r²SCAN predicts that Li4Ca5Pt4 in I4/m has a d$_{NN}$(Li–Pt) of 2.67 Å and a d$_{NN}$(Ca–Pt) of 2.96 Å.

r²SCAN predicts that Ba$_{2}$Ag$_{4}$In$_{3}$Sn in P-4m2, #115 has a d$_{NN}$(Ag–In) of 2.79 Å, a d$_{NN}$(Ag–Sn) of 2.87 Å and a d$_{NN}$(Ba–Ag) of 3.69 Å.

r²SCAN predicts that ZrPd2Pt5 in I4/mmm has a d$_{NN}$(Pd–Pt) of 2.78 Å, a closest Pt–Pt contact distance of 2.80 Å and a d$_{NN}$(Zr–Pt) of 2.80 Å.

r²SCAN gives SrMg$_{2}$CuAu$_{4}$ in R-3m, #166 a d$_{NN}$(Cu–Au) of 2.62 Å, a d$_{NN}$(Mg–Au) of 2.72 Å and a d$_{NN}$(Sr–Au) of 3.28 Å.

r²SCAN predicts that SrSn$_{4}$ in Cmcm, #63 has a closest Sn–Sn contact distance of 2.90 Å and a d$_{NN}$(Sr–Sn) of 3.46 Å.

r²SCAN predicts that La2CoIr3Ge4 in P-4m2 has a d$_{NN}$(Co–Ge) of 2.47 Å, a d$_{NN}$(Ir–Ge) of 2.47 Å and a d$_{NN}$(La–Co) of 3.28 Å.

r2SCAN+rVV10 predicts that K$_{2}$MgBr$_{2}$Cl$_{2}$ in I4/mmm, #139 has a d$_{NN}$(Mg–Cl) of 2.46 Å, a d$_{NN}$(Mg–Br) of 2.68 Å and a d$_{NN}$(K–Br) of 3.24 Å.

r2SCAN+rVV10 predicts that Pb$_{3}$CuO$_{4}$ in Cmcm, #63 has a d$_{NN}$(Cu–O) of 1.90 Å and a d$_{NN}$(Pb–O) of 2.28 Å.

r2SCAN+rVV10 gives KAm$_{2}$Br$_{6}$ in P-31m, #162 a d$_{NN}$(Am–Br) of 2.93 Å and a d$_{NN}$(K–Br) of 3.25 Å.

r2SCAN+rVV10 gives K$_{3}$SnCl$_{6}$ in R-3, #148 a d$_{NN}$(Sn–Cl) of 2.46 Å and a d$_{NN}$(K–Cl) of 3.02 Å.

r²SCAN gives Zr$_{3}$CoIn in C2/m, #12 a closest Co–Co contact distance of 2.52 Å, a d$_{NN}$(Zr–Co) of 2.56 Å and a closest In–In contact distance of 3.01 Å.

r²SCAN gives Mn3NiP4 in Pm a d$_{NN}$(Mn–P) of 2.21 Å and a d$_{NN}$(Ni–P) of 2.26 Å.

r²SCAN predicts that Er$_{2}$FeGa$_{8}$ in P4/mmm, #123 has a d$_{NN}$(Fe–Ga) of 2.47 Å, a closest Ga–Ga contact distance of 2.61 Å and a d$_{NN}$(Er–Ga) of 2.96 Å.

r²SCAN predicts that Ti$_{6}$ON$_{5}$ in C2/m, #12 has a d$_{NN}$(Ti–N) of 2.01 Å and a d$_{NN}$(Ti–O) of 2.21 Å.

r2SCAN+rVV10 gives K$_{2}$U$_{2}$PuSe$_{6}$ in C2/m, #12 a d$_{NN}$(U–Se) of 2.88 Å, a d$_{NN}$(Pu–Se) of 2.93 Å and a d$_{NN}$(K–Se) of 3.31 Å.

r2SCAN+rVV10 predicts that La$_{2}$PtTe in P6$_{3}$/mmc, #194 has a d$_{NN}$(La–Pt) of 2.97 Å and a d$_{NN}$(La–Te) of 3.34 Å.

r2SCAN+U predicts that K$_{2}$Pu$_{2}$Cl$_{7}$ in Cmmm, #65 has a d$_{NN}$(Pu–Cl) of 2.86 Å and a d$_{NN}$(K–Cl) of 3.04 Å.

r²SCAN gives Hf$_{2}$PtAu$_{6}$ in C2/m, #12 a d$_{NN}$(Hf–Pt) of 2.78 Å, a closest Au–Au contact distance of 2.79 Å and a d$_{NN}$(Hf–Au) of 2.85 Å.

r²SCAN predicts that LiCaPuO$_{5}$ in C2/c, #15 has a d$_{NN}$(Pu–O) of 1.89 Å, a d$_{NN}$(Li–O) of 1.92 Å and a d$_{NN}$(Ca–O) of 2.28 Å.

r²SCAN predicts that V$_{5}$Rh$_{6}$Ga in Immm, #71 has a d$_{NN}$(V–Rh) of 2.50 Å, a d$_{NN}$(Rh–Ga) of 2.54 Å and a closest V–V contact distance of 2.63 Å.

r²SCAN gives La$_{4}$RuPt$_{2}$ in Pbam, #55 a d$_{NN}$(La–Ru) of 2.72 Å and a d$_{NN}$(La–Pt) of 3.01 Å.

r²SCAN gives Ni$_{2}$Sn$_{2}$Sb in P2$_{1}$/m, #11 a d$_{NN}$(Ni–Sn) of 2.56 Å and a d$_{NN}$(Ni–Sb) of 2.59 Å.

r²SCAN gives Sc5CoPt4 in P4/mmm a d$_{NN}$(Sc–Co) of 2.78 Å and a d$_{NN}$(Sc–Pt) of 2.82 Å.

r²SCAN gives CaPtAu in Imma, #74 a closest Au–Au contact distance of 2.75 Å, a d$_{NN}$(Pt–Au) of 2.75 Å and a d$_{NN}$(Ca–Pt) of 3.20 Å.

r²SCAN gives Ba$_{2}$PtCu$_{3}$Sb$_{4}$ in P-4m2, #115 a d$_{NN}$(Cu–Sb) of 2.67 Å, a d$_{NN}$(Pt–Sb) of 2.71 Å and a d$_{NN}$(Ba–Pt) of 3.50 Å.

r2SCAN+rVV10 predicts that Cs$_{3}$Pb$_{2}$CuCl$_{9}$ in P-3m1, #164 has a d$_{NN}$(Cu–Cl) of 2.43 Å, a d$_{NN}$(Pb–Cl) of 2.79 Å and a d$_{NN}$(Cs–Cl) of 3.77 Å.

r²SCAN gives Tl$_{2}$HgF$_{8}$ in C2/m, #12 a d$_{NN}$(Hg–F) of 2.12 Å and a d$_{NN}$(Tl–F) of 2.14 Å.

r²SCAN gives TaNbGa2 in Pmc21 a closest Ga–Ga contact distance of 2.46 Å, a d$_{NN}$(Nb–Ga) of 2.64 Å and a d$_{NN}$(Ta–Ga) of 2.64 Å.

r2SCAN+U predicts that PbCoTc$_{2}$O$_{8}$ in C2/m, #12 has a d$_{NN}$(Tc–O) of 1.74 Å, a d$_{NN}$(Co–O) of 1.98 Å and a d$_{NN}$(Pb–O) of 2.52 Å.

r2SCAN+rVV10 gives Tl$_{5}$GaI$_{6}$ in C2/m, #12 a d$_{NN}$(Ga–I) of 3.30 Å and a d$_{NN}$(Tl–I) of 3.44 Å.

r2SCAN+rVV10 gives CsLaTe2 in R-3m a d$_{NN}$(La–Te) of 3.25 Å and a d$_{NN}$(Cs–Te) of 3.82 Å.

r2SCAN+U gives CoMn2O4 in P1 a d$_{NN}$(Co–O) of 1.91 Å and a d$_{NN}$(Mn–O) of 1.91 Å.